| formula | space group | system | method | result |
|---|---|---|---|---|
| C7H4ONBr | P21 | - | HSE06 hybrid DFT | computed smallest direct band-gap energy Eg,dir 3.50 eV; computed E_gap with SO coupling 3.50 eV |
| MgHfAuIn | P4mm | - | r2SCAN meta-GGA | average Bader volume per Mg atom 6.3 Å3; average Bader volume per Hf atom 16.5 Å3; average Bader volume per Au atom 28.1 Å3; average Bader volume per In atom 29.2 Å3 |
| CoGdSr₃O₆ | R-3c | - | r²SCAN+U shifted to the HSE06 gap | direct-transition absorption onset at α = 1 × 10⁴ cm⁻¹ 4.42 eV; computed blueshift of the absorption onset from the bandgap 0.26 eV; direct-transition absorption onset at α = 10 × 10⁴ cm⁻¹ 4.62 eV; direct-transition absorption coefficient α(589 nm) 0.00 per μm; photovoltaic efficiency limit of a 0.5 μm film from direct optical transitions 0.0 % |
| Fe₁₀OF₁₉ | P1 | - | r²SCAN+U | magnetization M 0.03 μ_B/atom |
| Rh₂RuYC | P4/mmm | - | r2SCAN meta-GGA | Bader partial charge averaged over Y sites 1.71 e; Bader partial charge averaged over Ru sites -0.17 e; Bader partial charge averaged over Rh sites -0.33 e; Bader partial charge averaged over C sites -0.89 e |
| TaAsO₄ | P-1 | - | r2SCAN meta-GGA | elastic modulus c24 -9.4 GPa; elastic modulus c25 -0.7 GPa; elastic modulus c26 4.2 GPa; elastic modulus c34 5.1 GPa; elastic modulus c35 8.3 GPa; elastic modulus c36 0.4 GPa |
| MnInF3 | Ama2 | - | r²SCAN+U | minimum manganese–fluorine bond distance d_min 1.99 Å; minimum indium–fluorine bond distance d_min 2.24 Å |
| KS₆Br | P-1 | - | HSE06 hybrid DFT | computed bandgap energy 3.21 eV |
| VHfCa₂O₆ | P2₁/c | - | r²SCAN+U | density of states effective mass for electrons 2.1 m_e; conduction band effective density of states Nc at room temperature 7.7e+19 cm⁻³; E(next same-spin CB) − E(lowest CB) 0.00 eV; absolute energy difference between the majority- and minority-spin conduction band edges 0.70 eV; hole mass 6.9 m_e; valence band DOS mass 6.4 m_e |
| SnMg₇ | I4/mmm | - | r2SCAN meta-GGA | D(EF) 0.37 per eV per atom |
| Ga₃Ba₂Si₂ | C2/m | - | r2SCAN meta-GGA | computed bandgap energy 0.00 eV |
| AuNi₄Nb | F-43m | Mössbauer hyperfine parameters of 197Au | r2SCAN meta-GGA | quadrupole splitting ΔEQ of Au 0.00 mm/s |
| BiNdBa₂O₆ | C2/m | - | r2SCAN meta-GGA | shear modulus of elasticity 50.1 GPa; modulus of elasticity in tension 132 GPa; negative ratio of transverse to axial strain 0.32; density ρ 7.19 g/cm^3; bulk modulus of elasticity 120 GPa; universal anisotropy 0.64 |
| Tl2HgZrCl6 | R3 | - | r²SCAN+rVV10 shifted to the HSE06 gap | ordinary index no at 589 nm (E ⊥ c) 2.02; refractive index at 589 nm for light polarized along c 2.10 |
| CuPt₂Pd | R-3m | - | r2SCAN meta-GGA | real part of the relative permittivity at 633 nm -17; ε2 at 633 nm 20 |
| Cu₆La₁₂O₂₅ | C2 | - | r2SCAN meta-GGA | bulk modulus K 145 GPa |